rhombohedral RbScS2 (R-3m); hybrid DFT (HSE06); magnetic moment: 0.00 μB/atom
CsK2TaS4 (Cmc21); DFT (r2SCAN); magnetic moment: 0.00 μB/atom